DFT results

N replacing O near the interface of an amorphous Al2O3 layer on amorphous InGaZnO4, d_int = 2.7 Å (in a-InGaZnO4, from interface #2)
functional: TASK
remark: one site in one model; a metastable level in HSE06; includes a wider rearrangement of the stack; the same calculation in HSE06 missed its lab check
defect level (+2/+1) above E_V of a-InGaZnO4: 1.33 eV
defect level (+1/0) above E_V of a-InGaZnO4: 1.13 eV

an O vacancy with added H near the interface of amorphous SiO2 on amorphous InGaZnO4, 6.3 Å into the amorphous InGaZnO4 from interface 2
functional: HSE
remark: one site in one model; one charge is only metastable; the glass itself may hold the carrier; the passivant doesn't stay bonded at the defect; an unsure charge correction; this method missed its lab check
defect level (+3/+1) above E_V of a-InGaZnO4: 2.88 eV

extra O atom at an interstitial site near the amorphous HfO2/amorphous InGaZnO4 interface, 1.8 Å into the amorphous HfO2 from interface 1, bonded to 3 Hf at charge +2, bonded to 1 Ga + 2 Hf + 1 In at charge -2
functional: r²SCAN
remark: one site in one model; the defect moves or rebonds away from this site; its depth differs with its charge; the same calculation in HSE06 missed its lab check
defect level (0/-2) above E_V of a-InGaZnO4: 1.12 eV